Calculated properties

crystal & symmetry & system & method & remark & result & experiment \\
\hline
Nb1 O7 Sc1 Y2 & Cmcm & - & MACE-MPA-0 (machine-learned potential) & - & lowest optical phonon at the zone centre (negative if imaginary) -221.9 cm⁻¹ & - \\
SnCd3SeTe3 & Amm2 & - & PET-MAD-S 1.6 (machine-learned potential) & - & lowest optical phonon at the zone centre (negative if imaginary) 18.86 cm⁻¹ & - \\
Al2 C3 Mo5 & R-3m & - & PET-OMat-S (machine-learned potential) & - & lowest optical phonon at the zone centre (negative if imaginary) 63.10 cm⁻¹ & - \\
MgS & P3m1 & - & GGA-PBEsol & - & lowest optical phonon at the zone centre (negative if imaginary) 19.76 cm⁻¹; mean electronic relative permittivity 4.118; long-wavelength refractive index (mean over directions) 2.029; birefringence (extraordinary less ordinary index) 0.007 & MgS (Fm-3m): refractive index 2.271 (at 589 nm, 298 K); MgS (rock-salt, Fm-3m): electronic permittivity 5.11 \\
Co1 Fe4 In5 & P4/mmm & - & SevenNet-l3i5 (machine-learned potential) & - & lowest optical phonon at the zone centre (negative if imaginary) 54.14 cm⁻¹ & - \\
half-Heusler YNiBi & - & +2% biaxial strain in (001), no Poisson relaxation & r²SCAN & - & lowest optical phonon at the zone centre (negative if imaginary) 133.4 cm⁻¹ & - \\
C$_{26}$H$_{28}$N$_4$O$_2$ & P2$_1$/c & pressurized to 1 GPa & HSE06+D3(BJ) & - & lowest optical phonon at the zone centre (negative if imaginary) 22.83 cm⁻¹ & - \\
C1 Si3 Sn4 & Amm2 & - & GFN1-xTB (tight binding) & - & lowest optical phonon at the zone centre (negative if imaginary) -46.07 cm⁻¹ & - \\
Pt2Ni3TiAl6 & Amm2 & - & PET-OMat-S (machine-learned potential) & - & lowest optical phonon at the zone centre (negative if imaginary) 50.56 cm⁻¹ & - \\
Cu1 Ru1 W1 & I4mm & - & GGA-PBEsol & - & lowest optical phonon at the zone centre (negative if imaginary) 155.5 cm⁻¹ & - \\
ordered BaZn$_{0.5}$Cd$_{0.5}$ & Imm2 & - & PET-OMat-S (machine-learned potential) & - & lowest optical phonon at the zone centre (negative if imaginary) 23.69 cm⁻¹ & - \\
Nb6Pd3Au & Amm2 & - & PET-OMat-S (machine-learned potential) & - & lowest optical phonon at the zone centre (negative if imaginary) 50.76 cm⁻¹ & - \\
MgZnSe2 & P3m1 & - & PET-MAD-S 1.6 (machine-learned potential) & - & lowest optical phonon at the zone centre (negative if imaginary) 56.27 cm⁻¹ & - \\
CClN & R3m & - & DFT-LDA & - & lowest optical phonon at the zone centre (negative if imaginary) 150.3 cm⁻¹ & - \\
C15 YCo$_2$ & - & - & MACE-MPA-0 (machine-learned potential) & - & lowest optical phonon at the zone centre (negative if imaginary) 89.01 cm⁻¹ & - \\
Ge2 Pt2 Y1 & P4/nmm & pressurized to 12 GPa & r²SCAN & - & lowest optical phonon at the zone centre (negative if imaginary) 59.01 cm⁻¹ & - \\
orthoenstatite-type MgGeO$_3$ & - & - & GGA-PBEsol & - & lowest optical phonon at the zone centre (negative if imaginary) 55.57 cm⁻¹ & - \\
RuCo2NiAl4 & P4/mmm & - & r²SCAN & doubtful & lowest optical phonon at the zone centre (negative if imaginary) 173.0 cm⁻¹ & - \\
Al5 Au3 & Pmmm & - & GGA-PBEsol & - & lowest optical phonon at the zone centre (negative if imaginary) -36.19 cm⁻¹ & - \\
Si1 Sn2 Ti3 Zr3 & P-62m & - & GGA-PBEsol & - & lowest optical phonon at the zone centre (negative if imaginary) 113.0 cm⁻¹ & - \\
Cl6 Cs1 Tc1 & R-3m & - & PET-MAD-S 1.6 (machine-learned potential) & - & lowest optical phonon at the zone centre (negative if imaginary) 23.77 cm⁻¹ & - \\
Co1 Ni4 Pt3 & P4/mmm & - & SevenNet-l3i5 (machine-learned potential) & - & lowest optical phonon at the zone centre (negative if imaginary) 58.04 cm⁻¹ & - \\
Bi1 Cu1 Li2 S4 & I-42m & - & MACE-MPA-0 (machine-learned potential) & - & lowest optical phonon at the zone centre (negative if imaginary) 72.62 cm⁻¹ & - \\
Fe7 O12 Si2 & C2/c & - & GGA-PBEsol & - & lowest optical phonon at the zone centre (negative if imaginary) -38.28 cm⁻¹ & - \\
Ni1 Sb2 V1 & P6$_3$/mmc & - & GGA-PBEsol & - & lowest optical phonon at the zone centre (negative if imaginary) 78.53 cm⁻¹ & - \\
hexagonal VB$_2$ & - & - & PET-OMat-S (machine-learned potential) & - & lowest optical phonon at the zone centre (negative if imaginary) 457.9 cm⁻¹ & - \\
Ca2 F1 Ni1 O3 & P4/nmm & - & GGA-PBEsol & - & lowest optical phonon at the zone centre (negative if imaginary) 41.98 cm⁻¹ & - \\
Hf1 Pt2 Y1 & P4/mmm & - & MACE-MPA-0 (machine-learned potential) & - & lowest optical phonon at the zone centre (negative if imaginary) 57.16 cm⁻¹ & - \\
W2Ir3Ru3 & P-3m1 & - & GGA-PBEsol & - & lowest optical phonon at the zone centre (negative if imaginary) 106.2 cm⁻¹ & - \\
Co1 Cu3 Pt2 & Pmmm & - & r²SCAN & - & lowest optical phonon at the zone centre (negative if imaginary) 58.09 cm⁻¹ & - \\
C$_6$H$_4$S$_4$ & P2$_1$/c & pressurized to 4.5 GPa & PET-MAD-S 1.6+D3(BJ) (machine-learned potential) & - & lowest optical phonon at the zone centre (negative if imaginary) -37.93 cm⁻¹ & - \\
Ba2SrCaTe4 & P2/m & - & PET-OMat-S (machine-learned potential) & - & lowest optical phonon at the zone centre (negative if imaginary) 43.94 cm⁻¹ & - \\